r²SCAN predicts that a 2D form of PtS₄Se₄Sn₂Zr (in-plane uniaxial ε = +3%, ⊥ shortest lattice translation, other dimensions kept constant) has an ionization potential of 6.29 eV.
LDA predicts that Mg₂O₂PSc (I4/mmm) has a density of states within about 0.2 eV of the Fermi level of 0.019 states/eV per atom.